Simulation summary

crystal & system & functional & largest C–Fe–H bond angle [deg] \\
\hline
gaseous FeH(CO)3⁺ & triplet, cation of: tricarbonylhydridoiron & ωB97X-D3(BJ) & 180 \\